DFT results

Co13Ni3 (Amm2) | DFT (PBEsol) | average DOS within approximately ±0.4 eV of the Fermi level 0.957 states/eV per atom | spin polarisation near the Fermi level -55.77 % | highest spin moment of any atom 1.666 Bohr magnetons
U3As4 (I-43d), substitutional Hf on the U site, 1 of 12 replaced | PBEsol+D3(BJ) | average DOS within approximately ±0.4 eV of the Fermi level 1.956 states/eV per atom | spin polarisation near the Fermi level 73.74 % | total magnetization of the cell 21.53 Bohr magnetons | highest spin moment of any atom 1.733 Bohr magnetons